Computed values

AgRbI₂O₆ in No. 6 by PBEsol => harmonic average of the effective mass of holes over crystal directions 0.548 m_e
MgSrNBr in No. 166 by TASK => harmonic average of the effective mass of holes over crystal directions 1.270 m_e